Relaxed structures from a DFT study of W on Si's site at the Si core of the Lomer edge dislocation in SiC (F-43m)

They can include metastable forms and reference structures, such as a clean host or a free molecule. Learned potentials proposed many of the starting structures, and made any amorphous part.

The defect in the dipole's cell (C280Si279W, charge +1, net moment 1 μB), relaxed in r2SCAN:
560
Lattice="15.3561 -15.482 -1.5404 15.3562 15.482 1.5401 0 0 12.3218" pbc="T T T"
Si 15.287 -13.823 0
C 13.898 -12.651 0
C 16.929 -12.724 0
Si 15.736 -9.393 0
Si 18.81 -9.438 -0.001
Si 12.731 -9.315 0
Si 9.727 -9.203 0
C 14.269 -8.259 -0.001
C 17.304 -8.301 -0.001
C 20.419 -8.348 -0.004
C 8.188 -8.187 0
C 11.266 -8.2 0
Si 6.65 -5.152 0.001
Si 9.725 -5.155 0
Si 12.737 -5.071 -0.002
Si 15.74 -4.995 -0.003
Si 18.827 -4.951 -0.001
Si 21.97 -4.884 0
Si 25.122 -4.883 0
C 8.189 -4.163 0.001
C 11.199 -4.053 -0.002
C 5.18 -4.048 0.002
C 14.175 -3.914 -0.005
C 17.224 -3.865 -0.001
C 20.346 -3.796 0
C 26.745 -3.796 0
C 23.546 -3.698 0
Si 7.025 -1.022 0.003
Si 9.337 -1.029 0.007
Si 4.144 -0.688 -0.006
Si 12.248 -0.705 -0.005
Si 1.104 -0.588 0
Si 15.282 -0.596 -0.002
Si 18.374 -0.521 0
Si 28.72 -0.519 0
Si 21.56 -0.367 0
Si 25.533 -0.366 0
C 15.045 -14.91 1.541
Si 14.057 -11.562 1.541
Si 17.09 -11.632 1.54
C 18.724 -10.552 1.54
C 15.644 -10.483 1.54
C 12.668 -10.368 1.541
Si 8.188 -7.176 1.541
Si 11.27 -7.182 1.54
Si 14.285 -7.193 1.54
Si 17.322 -7.192 1.54
Si 20.431 -7.202 1.54
Si 23.545 -7.21 1.54
C 6.644 -6.166 1.541
C 9.734 -6.167 1.54
C 12.777 -6.113 1.54
C 15.789 -6.082 1.539
C 18.867 -6.076 1.54
C 21.99 -6.042 1.54
Si 8.188 -3.164 1.542
Si 5.249 -3.005 1.542
Si 11.133 -3.02 1.539
Si 14.071 -2.843 1.535
Si 17.117 -2.768 1.539
Si 20.269 -2.671 1.54
Si 26.827 -2.67 1.54
Si 23.548 -2.541 1.54
C 6.776 -2.03 1.546
C 9.613 -2.04 1.54
C 3.914 -1.762 1.539
C 12.48 -1.784 1.531
C 15.489 -1.682 1.538
C 18.576 -1.618 1.54
C 28.518 -1.615 1.54
C 21.781 -1.484 1.54
C 25.312 -1.483 1.54
Si 6.084 1.418 1.53
Si 2.991 1.594 1.54
Si 13.421 1.575 1.541
Si 16.457 1.656 1.541
Si 19.457 1.757 1.54
Si 27.637 1.758 1.54
Si 22.26 2.086 1.541
Si 24.832 2.086 1.54
C 7.8 2.421 1.48
C 4.687 2.656 1.537
C 11.707 2.665 1.546
C 14.812 2.758 1.542
C 17.838 2.832 1.541
C 20.71 3.052 1.54
C 26.381 3.052 1.54
C 23.545 3.324 1.54
Si 6.607 5.961 1.534
Si 9.77 5.952 1.543
Si 12.922 6.047 1.539
Si 15.998 6.091 1.54
Si 19.003 6.169 1.54
Si 22.006 6.28 1.54
C 8.19 7.102 1.543
C 11.312 7.131 1.536
C 14.43 7.181 1.539
C 17.464 7.224 1.54
C 20.467 7.283 1.54
Si 18.997 10.417 1.541
Si 12.909 10.532 1.54
Si 15.997 10.493 1.54
C 14.511 11.619 1.54
C 17.562 11.575 1.54
Si 10.45 1.344 1.567
Si 15.287 -13.822 3.081
C 13.898 -12.65 3.081
C 16.929 -12.724 3.081
Si 15.736 -9.393 3.081
Si 18.81 -9.438 3.082
Si 12.731 -9.315 3.081
Si 9.727 -9.203 3.081
C 14.27 -8.259 3.081
C 17.304 -8.3 3.081
C 20.419 -8.348 3.084
C 8.189 -8.187 3.081
C 11.267 -8.2 3.081
Si 6.65 -5.152 3.081
Si 9.726 -5.156 3.081
Si 12.739 -5.072 3.081
Si 15.742 -4.995 3.081
Si 18.828 -4.952 3.081
Si 21.971 -4.884 3.081
Si 25.122 -4.883 3.081
C 8.19 -4.164 3.081
C 11.201 -4.054 3.081
C 5.18 -4.048 3.081
C 14.177 -3.914 3.081
C 17.226 -3.866 3.081
C 20.347 -3.796 3.081
C 26.745 -3.796 3.081
C 23.546 -3.698 3.081
Si 7.03 -1.009 3.081
Si 9.357 -1.042 3.081
Si 4.138 -0.689 3.081
Si 12.297 -0.745 3.081
Si 1.1 -0.588 3.081
Si 15.301 -0.602 3.081
Si 18.382 -0.523 3.081
Si 28.719 -0.519 3.081
Si 21.562 -0.367 3.081
Si 25.533 -0.366 3.081
C 10.617 0.291 3.081
C 5.83 0.365 3.081
C 2.762 0.508 3.081
C 13.637 0.49 3.081
C 16.7 0.568 3.081
C 19.78 0.67 3.081
C 27.315 0.671 3.081
C 22.73 1.069 3.081
C 24.363 1.069 3.081
W 8.199 3.422 3.081
Si 4.843 3.757 3.081
Si 11.545 3.782 3.081
Si 14.651 3.855 3.081
Si 17.681 3.921 3.081
Si 20.619 4.103 3.081
Si 26.472 4.103 3.081
Si 23.546 4.29 3.081
C 6.548 4.809 3.08
C 9.872 4.804 3.081
C 13.025 4.931 3.081
C 16.095 4.999 3.081
C 19.068 5.114 3.081
C 22.019 5.275 3.081
C 25.072 5.275 3.081
Si 11.302 8.279 3.081
Si 14.413 8.292 3.081
Si 17.45 8.292 3.081
Si 20.463 8.303 3.081
C 9.744 9.44 3.081
C 12.867 9.405 3.081
C 15.946 9.401 3.081
C 18.958 9.371 3.081
Si 14.625 12.72 3.08
Si 17.678 12.657 3.08
C 16.253 13.807 3.08
C 15.048 -14.909 4.621
Si 14.061 -11.562 4.621
Si 17.1 -11.631 4.621
C 18.736 -10.554 4.623
C 15.65 -10.484 4.622
C 12.67 -10.369 4.621
Si 8.188 -7.176 4.622
Si 11.27 -7.182 4.622
Si 14.285 -7.193 4.622
Si 17.323 -7.192 4.622
Si 20.43 -7.201 4.624
Si 23.545 -7.211 4.621
C 6.643 -6.166 4.621
C 9.734 -6.167 4.622
C 12.777 -6.113 4.622
C 15.789 -6.082 4.623
C 18.867 -6.075 4.622
C 21.99 -6.042 4.621
Si 8.188 -3.164 4.62
Si 5.249 -3.005 4.62
Si 11.133 -3.02 4.623
Si 14.071 -2.842 4.626
Si 17.117 -2.767 4.622
Si 20.269 -2.671 4.621
Si 26.826 -2.67 4.621
Si 23.548 -2.541 4.621
C 6.776 -2.03 4.616
C 9.613 -2.04 4.621
C 3.914 -1.762 4.623
C 12.48 -1.784 4.63
C 15.489 -1.682 4.623
C 18.576 -1.617 4.622
C 28.518 -1.616 4.621
C 21.781 -1.484 4.621
C 25.312 -1.483 4.621
Si 10.448 1.346 4.594
Si 6.083 1.418 4.632
Si 2.991 1.594 4.622
Si 13.421 1.576 4.62
Si 16.457 1.656 4.621
Si 19.457 1.757 4.621
Si 27.637 1.758 4.621
Si 22.26 2.086 4.621
Si 24.832 2.086 4.621
C 4.687 2.656 4.625
C 11.708 2.665 4.615
C 14.812 2.758 4.62
C 17.839 2.832 4.621
C 20.71 3.052 4.621
C 26.381 3.052 4.621
C 23.545 3.324 4.621
Si 6.607 5.961 4.628
Si 9.77 5.953 4.619
Si 12.923 6.047 4.623
Si 15.998 6.091 4.622
Si 19.003 6.169 4.621
Si 22.006 6.28 4.621
C 8.19 7.102 4.619
C 11.313 7.131 4.626
C 14.43 7.181 4.623
C 17.464 7.224 4.622
C 20.467 7.283 4.621
Si 18.997 10.417 4.621
Si 12.909 10.532 4.622
Si 15.997 10.493 4.622
C 14.511 11.619 4.621
C 17.562 11.575 4.621
C 7.798 2.422 4.683
C 9.765 4.759 6.143
Si 15.298 -13.822 6.161
C 13.906 -12.651 6.161
C 16.952 -12.724 6.161
Si 15.738 -9.394 6.162
Si 18.814 -9.438 6.163
Si 12.732 -9.316 6.162
Si 9.727 -9.203 6.162
C 14.271 -8.26 6.162
C 17.306 -8.301 6.163
C 20.42 -8.347 6.166
C 8.188 -8.187 6.162
C 11.267 -8.201 6.162
Si 6.65 -5.152 6.161
Si 9.725 -5.155 6.162
Si 12.737 -5.071 6.163
Si 15.74 -4.994 6.164
Si 18.825 -4.95 6.162
Si 21.97 -4.883 6.161
Si 25.121 -4.884 6.161
C 8.189 -4.163 6.161
C 11.199 -4.053 6.164
C 5.18 -4.048 6.16
C 14.175 -3.913 6.167
C 17.223 -3.864 6.163
C 20.346 -3.795 6.162
C 26.744 -3.796 6.162
C 23.546 -3.698 6.161
Si 7.025 -1.022 6.158
Si 9.337 -1.028 6.155
Si 4.143 -0.687 6.168
Si 12.247 -0.705 6.167
Si 1.104 -0.588 6.162
Si 15.282 -0.595 6.164
Si 18.374 -0.521 6.162
Si 28.72 -0.518 6.161
Si 21.56 -0.367 6.161
Si 25.533 -0.366 6.161
C 5.841 0.361 6.17
C 10.515 0.37 6.162
C 2.769 0.509 6.162
C 13.608 0.504 6.163
C 16.685 0.571 6.162
C 19.773 0.671 6.162
C 27.317 0.672 6.161
C 22.728 1.069 6.161
C 24.362 1.069 6.161
Si 8.111 3.606 6.194
Si 4.865 3.765 6.164
Si 11.486 3.763 6.167
Si 14.627 3.852 6.163
Si 17.67 3.92 6.162
Si 20.615 4.103 6.161
Si 26.473 4.103 6.161
Si 23.544 4.289 6.161
C 6.558 4.804 6.176
C 12.98 4.922 6.16
C 16.077 4.996 6.161
C 19.061 5.113 6.162
C 22.016 5.274 6.161
C 25.072 5.275 6.161
Si 11.301 8.279 6.163
Si 14.411 8.292 6.163
Si 17.449 8.292 6.162
Si 20.462 8.303 6.162
C 9.744 9.44 6.162
C 12.865 9.405 6.163
C 15.945 9.401 6.162
C 18.957 9.371 6.161
Si 14.625 12.72 6.162
Si 17.678 12.657 6.162
C 16.252 13.807 6.162
C 15.054 -14.908 7.701
Si 14.065 -11.563 7.701
Si 17.109 -11.631 7.701
C 18.749 -10.559 7.701
C 15.655 -10.486 7.701
C 12.672 -10.37 7.701
Si 8.187 -7.176 7.702
Si 11.269 -7.182 7.702
Si 14.284 -7.193 7.702
Si 17.322 -7.191 7.702
Si 20.427 -7.198 7.702
Si 23.542 -7.211 7.701
C 6.643 -6.165 7.702
C 9.733 -6.167 7.702
C 12.775 -6.113 7.703
C 15.787 -6.083 7.703
C 18.865 -6.073 7.702
C 21.988 -6.04 7.702
Si 8.187 -3.161 7.7
Si 5.247 -3.009 7.701
Si 11.124 -3.012 7.702
Si 14.055 -2.829 7.704
Si 17.109 -2.764 7.703
Si 20.266 -2.67 7.702
Si 26.826 -2.669 7.702
Si 23.547 -2.54 7.702
C 6.769 -2.035 7.698
C 9.606 -2.031 7.698
C 3.914 -1.763 7.705
C 12.457 -1.763 7.707
C 15.477 -1.676 7.704
C 18.569 -1.616 7.702
C 28.519 -1.615 7.702
C 21.778 -1.483 7.702
C 25.312 -1.483 7.702
Si 6.195 1.428 7.701
Si 10.148 1.448 7.7
Si 3.022 1.593 7.701
Si 13.346 1.595 7.703
Si 16.433 1.66 7.702
Si 19.448 1.758 7.701
Si 27.641 1.758 7.701
Si 22.257 2.086 7.701
Si 24.832 2.086 7.701
C 8.179 2.407 7.701
C 4.757 2.657 7.702
C 11.606 2.655 7.7
C 14.774 2.757 7.701
C 17.823 2.831 7.701
C 20.704 3.051 7.701
C 26.383 3.051 7.701
C 23.544 3.324 7.701
Si 9.747 5.939 7.699
Si 6.601 5.958 7.709
Si 12.909 6.041 7.702
Si 15.991 6.089 7.702
Si 18.999 6.168 7.702
Si 22.004 6.279 7.702
C 8.182 7.103 7.7
C 11.296 7.119 7.699
C 14.42 7.177 7.702
C 17.459 7.222 7.702
C 20.464 7.282 7.702
Si 18.997 10.417 7.701
Si 12.908 10.531 7.703
Si 15.996 10.493 7.702
C 14.51 11.619 7.703
C 17.561 11.575 7.703
Si 15.298 -13.822 9.242
C 13.906 -12.651 9.242
C 16.952 -12.724 9.242
Si 15.738 -9.394 9.241
Si 18.814 -9.438 9.239
Si 12.731 -9.316 9.241
Si 9.726 -9.203 9.242
C 14.271 -8.26 9.241
C 17.306 -8.302 9.24
C 20.42 -8.347 9.237
C 8.187 -8.188 9.242
C 11.266 -8.201 9.241
Si 6.65 -5.151 9.242
Si 9.724 -5.153 9.242
Si 12.734 -5.069 9.242
Si 15.737 -4.992 9.242
Si 18.824 -4.949 9.241
Si 21.97 -4.883 9.242
Si 25.121 -4.884 9.241
C 8.189 -4.16 9.242
C 5.179 -4.049 9.242
C 11.196 -4.05 9.242
C 14.169 -3.909 9.242
C 17.22 -3.863 9.242
C 20.344 -3.795 9.242
C 26.744 -3.796 9.241
C 23.545 -3.698 9.242
Si 7.03 -1.031 9.242
Si 9.332 -1.027 9.242
Si 4.157 -0.682 9.242
Si 12.206 -0.675 9.242
Si 1.109 -0.587 9.242
Si 15.265 -0.587 9.242
Si 18.367 -0.519 9.242
Si 28.722 -0.518 9.241
Si 21.557 -0.366 9.242
Si 25.533 -0.366 9.242
C 5.877 0.375 9.242
C 10.478 0.387 9.242
C 2.782 0.512 9.242
C 13.586 0.513 9.242
C 16.674 0.574 9.242
C 19.768 0.672 9.242
C 27.319 0.672 9.242
C 22.726 1.069 9.242
C 24.361 1.069 9.242
Si 8.18 3.581 9.242
Si 4.89 3.763 9.242
Si 11.475 3.764 9.242
Si 14.618 3.852 9.242
Si 17.666 3.92 9.242
Si 20.613 4.103 9.242
Si 26.474 4.102 9.242
Si 23.544 4.289 9.242
C 6.586 4.783 9.242
C 9.777 4.775 9.242
C 12.976 4.92 9.242
C 16.073 4.994 9.242
C 19.058 5.112 9.242
C 22.015 5.274 9.242
C 25.072 5.274 9.242
Si 11.293 8.272 9.242
Si 14.407 8.289 9.242
Si 17.447 8.291 9.242
Si 20.462 8.303 9.242
C 9.741 9.439 9.242
C 12.86 9.4 9.242
C 15.942 9.399 9.242
C 18.956 9.371 9.241
Si 14.626 12.72 9.242
Si 17.678 12.657 9.243
C 16.254 13.808 9.242
C 15.048 -14.909 10.781
Si 14.061 -11.563 10.782
Si 17.1 -11.631 10.782
C 18.736 -10.554 10.78
C 15.65 -10.485 10.781
C 12.67 -10.369 10.782
Si 8.187 -7.176 10.782
Si 11.269 -7.182 10.781
Si 14.284 -7.193 10.781
Si 17.322 -7.192 10.78
Si 20.429 -7.201 10.778
Si 23.545 -7.211 10.782
C 6.643 -6.165 10.782
C 9.733 -6.167 10.781
C 12.775 -6.113 10.78
C 15.788 -6.083 10.78
C 18.866 -6.075 10.78
C 21.989 -6.042 10.782
Si 8.187 -3.161 10.784
Si 5.247 -3.009 10.783
Si 11.124 -3.012 10.782
Si 14.055 -2.829 10.779
Si 17.109 -2.764 10.781
Si 20.266 -2.67 10.782
Si 26.826 -2.67 10.781
Si 23.547 -2.541 10.782
C 6.769 -2.035 10.785
C 9.607 -2.031 10.785
C 3.914 -1.763 10.779
C 12.457 -1.763 10.776
C 15.477 -1.676 10.78
C 18.569 -1.616 10.781
C 28.519 -1.615 10.781
C 21.778 -1.483 10.782
C 25.312 -1.483 10.782
Si 6.195 1.427 10.782
Si 10.148 1.448 10.783
Si 3.022 1.593 10.782
Si 13.346 1.595 10.781
Si 16.433 1.66 10.782
Si 19.448 1.758 10.782
Si 27.641 1.758 10.782
Si 22.257 2.086 10.782
Si 24.832 2.086 10.782
C 8.179 2.407 10.783
C 4.757 2.657 10.782
C 11.606 2.655 10.784
C 14.774 2.757 10.783
C 17.823 2.831 10.782
C 20.704 3.051 10.782
C 26.383 3.051 10.782
C 23.544 3.324 10.782
Si 9.747 5.939 10.785
Si 6.601 5.958 10.774
Si 12.909 6.041 10.781
Si 15.991 6.089 10.781
Si 18.999 6.168 10.782
Si 22.004 6.279 10.782
C 8.182 7.103 10.783
C 11.296 7.119 10.785
C 14.42 7.177 10.782
C 17.459 7.222 10.782
C 20.464 7.282 10.782
Si 18.996 10.416 10.782
Si 12.907 10.531 10.781
Si 15.996 10.492 10.781
C 14.51 11.618 10.781
C 17.56 11.574 10.782
C 5.841 0.361 12.313
C 10.515 0.37 12.321
C 2.769 0.509 12.321
C 13.608 0.504 12.32
C 16.685 0.571 12.322
C 19.773 0.671 12.322
C 27.317 0.671 12.322
C 22.728 1.069 12.322
C 24.362 1.069 12.322
Si 8.111 3.606 12.29
Si 4.865 3.765 12.319
Si 11.486 3.763 12.316
Si 14.626 3.852 12.321
Si 17.67 3.92 12.322
Si 20.615 4.103 12.322
Si 26.473 4.103 12.322
Si 23.544 4.289 12.322
C 6.558 4.804 12.308
C 9.765 4.759 12.341
C 12.98 4.922 12.323
C 16.077 4.996 12.322
C 19.061 5.113 12.322
C 22.016 5.274 12.322
C 25.072 5.274 12.322
Si 11.3 8.279 12.32
Si 14.411 8.292 12.321
Si 17.449 8.292 12.322
Si 20.463 8.303 12.322
C 9.743 9.44 12.322
C 12.865 9.405 12.32
C 15.945 9.401 12.321
C 18.957 9.371 12.322
Si 14.626 12.72 12.321
Si 17.678 12.656 12.32
C 16.254 13.808 12.321
